First-principles data

| Crystal | System | Method | Remark | Result |
|---|---|---|---|---|
| indium gallium oxide (amorphous, 1 In per 1 Ga) | O atom (bonded to 3 Ga; 3.26 Å from the defect) at an O vacancy (charge 0; the missing O was bonded to 3 Ga; nearest metals Ga at 1.4 Å, Ga at 1.9 Å, Ga at 2.3 Å, In at 3.4 Å and Ga at 3.7 Å) | r2SCAN | such values missed their lab check; a learned potential made the glass | quadrupole coupling C_Q of ¹⁷O 4.02 MHz; field-gradient asymmetry η 0.56 |
| amorphous Ga-Zn oxide (Ga:Zn = 5:1) | O atom (bonded to 3 Ga; to 4 Ga without the defect; 3.62 Å from the defect) at interstitial H (charge +1; as a hydroxyl; nearest metals Ga at 2.5 Å, Ga at 2.6 Å, Ga at 2.6 Å, Ga at 2.7 Å and Ga at 3.3 Å) | LAK on r2SCAN geometries | such values missed their lab check; a learned potential made the glass; includes a lasting rearrangement of the glass | quadrupole coupling C_Q of ¹⁷O 3.93 MHz |
| indium zinc oxide (amorphous, 5 In per 1 Zn) | O atom (bonded to 4 In; 3.39 Å from the defect) at an O vacancy (charge +2; the missing O was bonded to 3 In and 1 Zn; nearest metals Zn at 2.1 Å, In at 2.4 Å, In at 2.5 Å, In at 2.6 Å and In at 3.1 Å) | HSE06 on r2SCAN geometries | such values missed their lab check; a learned potential made the glass | quadrupole coupling C_Q of ¹⁷O 3.27 MHz |
| indium zinc oxide (amorphous, 1 In per 2 Zn) | O atom (bonded to 2 In and 2 Zn; 3.48 Å from the defect) at two interstitial H from a split H2 (charge 0; as one H on metal and a hydroxyl; the metals nearest to either H are Zn at 1.6 Å, Zn at 2.4 Å, Zn at 2.4 Å, Zn at 2.5 Å and In at 2.6 Å) | r2SCAN | such values missed their lab check; a learned potential made the glass | quadrupole coupling C_Q of ¹⁷O 2.80 MHz; field-gradient asymmetry η 0.66 |
| amorphous In-Ga-Zn oxide (In:Ga:Zn = 3:2:1) | O atom (bonded to 2 In and 1 Ga; 3.78 Å from the defect) at interstitial H (charge +1; as a hydroxyl; nearest metals In at 2.6 Å, In at 2.6 Å, Ga at 2.6 Å, Ga at 2.7 Å and In at 3.0 Å) | LAK on r2SCAN geometries | such values missed their lab check; a learned potential made the glass; the sign means little, as η is near 1 | quadrupole coupling C_Q of ¹⁷O -3.35 MHz |
| In-Ga-Zn oxide (amorphous, 1:2:1 metal atomic ratio) | O atom (bonded to 1 In, 1 Ga and 2 Zn; to 1 Ga and 2 Zn without the defect; 3.66 Å from the defect) at interstitial H (charge -1; as a hydroxyl; nearest metals Zn at 2.5 Å, Zn at 2.5 Å, Ga at 2.6 Å, Ga at 2.6 Å and Ga at 2.9 Å) | LAK on r2SCAN geometries | such values missed their lab check; a learned potential made the glass; metals trap two of the electrons, and in HSE06 such forms are almost never as stable as charge +1; includes a lasting rearrangement of the glass; the sign means little, as η is near 1 | quadrupole coupling C_Q of ¹⁷O -2.82 MHz |
| amorphous In-Ga-Zn oxide (In:Ga:Zn = 1:3:2) | O atom (bonded to 2 In and 2 Ga; 3.02 Å from the defect) at an O vacancy (charge 0; the missing O was bonded to 2 Ga and 1 Zn; nearest metals Ga at 1.5 Å, Ga at 1.5 Å, Zn at 2.0 Å, Ga at 2.9 Å and Zn at 3.5 Å) | HSE06 on r2SCAN geometries | such values missed their lab check; a learned potential made the glass | quadrupole coupling C_Q of ¹⁷O -3.81 MHz |
| In-Ga-Zn oxide (amorphous, 4:1:1 metal atomic ratio) | O atom (bonded to 4 In; 3.12 Å from the defect) at an O vacancy with one H 3.5 Å away (charge -1; as H on metal; the missing O was bonded to 2 In and 1 Ga; the metals nearest to the vacant site are In at 1.7 Å, In at 1.8 Å, In at 2.1 Å, In at 3.0 Å and In at 3.6 Å) | HSE06 on r2SCAN geometries | such values missed their lab check; a learned potential made the glass; it may ionize in a larger cell; metals trap two of the electrons, and in HSE06 such forms are almost never as stable as charge +1 | quadrupole coupling C_Q of ¹⁷O -3.12 MHz |
| In-Ga-Zn oxide (amorphous, 1:4:1 metal atomic ratio) | O atom (bonded to 1 In, 1 Ga and 1 Zn; 3.92 Å from the defect) at an O vacancy (charge 0; the missing O was bonded to 1 In, 1 Ga and 1 Zn; nearest metals In at 2.3 Å, Zn at 2.3 Å, Ga at 2.6 Å, Ga at 2.6 Å and Zn at 3.2 Å) | LAK on r2SCAN geometries | such values missed their lab check; a learned potential made the glass; it may ionize in a larger cell; includes a lasting rearrangement of the glass | quadrupole coupling C_Q of ¹⁷O -4.54 MHz |
| indium zinc oxide (amorphous, 1 In per 5 Zn) | O atom (bonded to 4 Zn; 3.84 Å from the defect) at interstitial H (charge +1; as a hydroxyl; nearest metals Zn at 2.2 Å, Zn at 2.4 Å, Zn at 2.6 Å, Zn at 2.7 Å and In at 2.8 Å) | LAK on r2SCAN geometries | such values missed their lab check; a learned potential made the glass | quadrupole coupling C_Q of ¹⁷O -3.02 MHz |
| indium gallium oxide (amorphous, 2 In per 1 Ga) | O atom (bonded to 1 In and 2 Ga; 3.38 Å from the defect) at an O vacancy (charge +2; the missing O was bonded to 3 In and 1 Ga; nearest metals In at 2.4 Å, Ga at 2.5 Å, In at 2.5 Å, In at 2.6 Å and Ga at 3.3 Å) | HSE06 on r2SCAN geometries | such values missed their lab check; a learned potential made the glass; includes a lasting rearrangement of the glass | quadrupole coupling C_Q of ¹⁷O 6.31 MHz |
| indium zinc oxide (amorphous, 2 In per 1 Zn) | O atom (bonded to 3 In and 1 Zn; 3.07 Å from the defect) at an O vacancy (charge +2; the missing O was bonded to 3 In; nearest metals In at 2.1 Å, In at 2.5 Å, In at 2.8 Å, Zn at 3.0 Å and Zn at 3.3 Å) | r2SCAN | such values missed their lab check; a learned potential made the glass; includes a lasting rearrangement of the glass | quadrupole coupling C_Q of ¹⁷O 5.04 MHz; field-gradient asymmetry η 0.30 |
| amorphous Ga₂O₃ (a-Ga₂O₃) | O atom (bonded to 3 Ga; 3.39 Å from the defect) at interstitial H (charge +1; as a hydroxyl; nearest metals Ga at 2.5 Å, Ga at 2.5 Å, Ga at 2.7 Å, Ga at 2.9 Å and Ga at 3.1 Å) | HSE06 on r2SCAN geometries | such values missed their lab check; a learned potential made the glass | quadrupole coupling C_Q of ¹⁷O 5.88 MHz |
| gallium zinc oxide (amorphous, 1 Ga per 1 Zn) | O atom (bonded to 2 Ga and 1 Zn; 2.83 Å from the defect) at an O vacancy holding two H (charge +2; as one H on metal and a hydroxyl; the missing O was bonded to 2 Ga and 1 Zn; nearest metals Ga at 1.9 Å, Ga at 1.9 Å, Ga at 3.5 Å, Zn at 3.8 Å and Ga at 3.8 Å) | LAK on r2SCAN geometries | such values missed their lab check; a learned potential made the glass; includes a lasting rearrangement of the glass; the sign means little, as η is near 1 | quadrupole coupling C_Q of ¹⁷O -4.58 MHz |
| a-InGaZnO₄ (cooling rate 3 K/ps) | O atom (bonded to 2 In and 1 Ga; 2.89 Å from the defect) at an O vacancy holding one H (charge +1; as H on metal; the missing O was bonded to 2 In and 2 Zn; nearest metals Zn at 1.9 Å, In at 2.0 Å, Zn at 2.3 Å, In at 2.4 Å and Ga at 3.4 Å) | LAK on r2SCAN geometries | such values missed their lab check; a learned potential made the glass | quadrupole coupling C_Q of ¹⁷O 3.09 MHz |
| gallium zinc oxide (amorphous, 1 Ga per 2 Zn) | O atom (bonded to 1 Ga and 2 Zn; to 1 Ga and 3 Zn without the defect; 2.76 Å from the defect) at an O vacancy (charge +2; the missing O was bonded to 4 Zn; nearest metals Zn at 2.4 Å, Zn at 2.5 Å, Zn at 2.7 Å, Zn at 2.8 Å and Zn at 3.2 Å) | HSE06 on r2SCAN geometries | such values missed their lab check; a learned potential made the glass | quadrupole coupling C_Q of ¹⁷O 5.33 MHz |